- initially clean TiO2-terminated tetragonal SrTiO3(001) slab with 9.9 HCl per square nanometre adsorbed, 1.21 nm² supercell: RPBE//r2SCAN+rVV10 (remark: a rebuilt layer, which a real surface needn't reach) vacuum level shift relative to the unmodified surface, referenced to the electrostatic potential deep in the slab 1.75 eV
- 4H-SiC(11-20) with 0.9 O per nm² adsorbed onto the initially bare surface, 1.07 nm² supercell: HSE06//r2SCAN+rVV10 (remark: a rebuilt layer, which a real surface needn't reach; r2SCAN+rVV10 missed its lab check on level shifts; this coverage is unstable against its neighbours, or a lower structure was missed) vacuum level shift relative to the unmodified surface, referenced to the electrostatic potential deep in the slab -0.07 eV
- initially bare α-quartz SiO2(0001), closed by siloxane bridges, after adsorbing 2.8 HCl per nm², 1.44 nm² cell: HSE06//r2SCAN+rVV10 (remark: a rebuilt layer, which a real surface needn't reach) vacuum level shift relative to the unmodified surface, referenced to the electrostatic potential deep in the slab -0.23 eV
- HF/GeO2(110) (rutile, 0.9 molecules nm⁻² adsorbed on the clean surface), 1.07 nm² supercell: r2SCAN+rVV10 (remark: sensitive to the slab's thickness) vacuum level shift relative to the unmodified surface, referenced to the electrostatic potential deep in the slab -0.10 eV
- GaAs(110) slab with 4.4 HCl per nm² adsorbed on its originally bare surface, 1.35 nm² supercell: rev-vdW-DF2//r2SCAN+rVV10 (remark: r2SCAN+rVV10 missed its lab check on level shifts) vacuum level shift relative to the unmodified surface, referenced to the electrostatic potential deep in the slab 1.06 eV
- HBr/a-Al2O3 (coverage 9.9 nm⁻², clean starting surface), 1.11 nm² supercell: RPBE//r2SCAN+rVV10 (remark: a rebuilt layer, which a real surface needn't reach; one patch of a glass that a learned potential made) vacuum level shift relative to the unmodified surface, referenced to the electrostatic potential deep in the slab 1.74 eV
- initially bare C-type (bixbyite) Y2O3(111) after 2-for-1 substitution of Br for O at 0.5 O sites per square nanometer, 1.94 nm² supercell: r2SCAN+rVV10 vacuum level shift relative to the unmodified surface, referenced to the electrostatic potential deep in the slab 0.39 eV
- HBr/SnO2(110) (rutile, 0.8 molecules nm⁻² adsorbed on the clean surface), 1.29 nm² supercell: rev-vdW-DF2//r2SCAN+rVV10 (remark: sensitive to the slab's thickness) vacuum level shift relative to the unmodified surface, referenced to the electrostatic potential deep in the slab -0.05 eV
- diamond(111), with one H on each top C atom, after adsorbing 2.3 O per nm², 0.88 nm² supercell: HSE06//r2SCAN+rVV10 (remark: r2SCAN+rVV10 missed its lab check on level shifts) vacuum level shift relative to the unmodified surface, referenced to the electrostatic potential deep in the slab 0.31 eV
- initially bare amorphous InGaZnO4, after adsorbing 7.7 HBr per nm², 1.16 nm² cell: HSE06//r2SCAN+rVV10 (remark: a rebuilt layer, which a real surface needn't reach; one patch of a glass that a learned potential made) vacuum level shift relative to the unmodified surface, referenced to the electrostatic potential deep in the slab 0.88 eV
- initially clean α-MoO3(010) surface with 3.1 O atoms per nm² each replaced by 2 F, 1.29 nm² supercell: r2SCAN+rVV10 (remark: the slab may be too thin) vacuum level shift relative to the unmodified surface, referenced to the electrostatic potential deep in the slab -0.25 eV
- NH2/H-terminated GaN(10-10) (NH2 on every top Ga, H on every top N) with 2.0 HCl nm⁻² adsorbed, 0.99 nm² supercell: RPBE//r2SCAN+rVV10 vacuum level shift relative to the unmodified surface, referenced to the electrostatic potential deep in the slab 0.98 eV
- initially bare m-WO3(001) at an oxygen replacement density of 1.8 nm⁻², with 2 F taking the place of each O, 1.08 nm² supercell: rev-vdW-DF2//r2SCAN+rVV10 vacuum level shift relative to the unmodified surface, referenced to the electrostatic potential deep in the slab 0.65 eV
- fluorinated anatase TiO2(001) (F_term = 4.7 nm⁻²) after exchanging 4.7 O nm⁻² for 2 F each, 1.28 nm² supercell: RPBE//r2SCAN+rVV10 (remark: a rebuilt layer, which a real surface needn't reach) vacuum level shift relative to the unmodified surface, referenced to the electrostatic potential deep in the slab 0.58 eV
- initially bare MgO (100) (2.8 nm⁻² O → S), 1.41 nm² supercell: HSE06//r2SCAN+rVV10 vacuum level shift relative to the unmodified surface, referenced to the electrostatic potential deep in the slab 1.87 eV
- hexagonal La2O3(0001), originally bare, after O-to-Cl substitution of 5.8 O per nm² at 2 Cl per replaced O, 1.20 nm² supercell: RPBE//r2SCAN+rVV10 (remark: a rebuilt layer, which a real surface needn't reach) vacuum level shift relative to the unmodified surface, referenced to the electrostatic potential deep in the slab 1.26 eV
- Ge(110)-H surface (one H on each top Ge atom) at an adsorbed HCl coverage of 4.4 per nm², 1.36 nm² supercell: RPBE//r2SCAN+rVV10 (remark: a rebuilt layer, which a real surface needn't reach; r2SCAN+rVV10 missed its lab check on level shifts) vacuum level shift relative to the unmodified surface, referenced to the electrostatic potential deep in the slab 0.96 eV
- HF/a-HfO2 (coverage 15.1 nm⁻², clean starting surface), 1.20 nm² supercell: r2SCAN+rVV10 (remark: a rebuilt layer, which a real surface needn't reach; one patch of a glass that a learned potential made) vacuum level shift relative to the unmodified surface, referenced to the electrostatic potential deep in the slab 0.12 eV
- pristine bixbyite-type In2O3(111) after adsorption of 6.8 H/nm², 1.78 nm² supercell: rev-vdW-DF2//r2SCAN+rVV10 (remark: a rebuilt layer, which a real surface needn't reach; electrons probably enter the slab's conduction band, so it's sensitive to the cell and method) vacuum level shift relative to the unmodified surface, referenced to the electrostatic potential deep in the slab -1.21 eV
- AlN(0001) surface with 3/4 ML NH2 and 1/4 ML NH3 atop Al, after substitution of Br for 9.0 NH2 per nm², 1.00 nm² supercell: r2SCAN+rVV10 (remark: a rebuilt layer, which a real surface needn't reach; the polar slab has an unscreened field) vacuum level shift relative to the unmodified surface, referenced to the electrostatic potential deep in the slab 3.19 eV
- initially bare Si(111), with adatoms and rest atoms (2×2), after adsorbing 5.9 HCl per nm², 1.53 nm² cell: RPBE//r2SCAN+rVV10 (remark: a rebuilt layer, which a real surface needn't reach; r2SCAN+rVV10 missed its lab check on level shifts) vacuum level shift relative to the unmodified surface, referenced to the electrostatic potential deep in the slab 0.39 eV
- a rearranged form of amorphous Si3N4 with NH2 and NH, after adsorbing 3.4 HF per nm², 1.16 nm² cell: r2SCAN+rVV10 (remark: a rebuilt layer, which a real surface needn't reach; one patch of a glass that a learned potential made; the starting surface has a lower form) vacuum level shift relative to the unmodified surface, referenced to the electrostatic potential deep in the slab -0.16 eV
- initially bare InP(110), after adsorbing 4.1 O per nm², 1.47 nm² cell: HSE06//r2SCAN+rVV10 (remark: a rebuilt layer, which a real surface needn't reach; r2SCAN+rVV10 missed its lab check on level shifts) vacuum level shift relative to the unmodified surface, referenced to the electrostatic potential deep in the slab -0.01 eV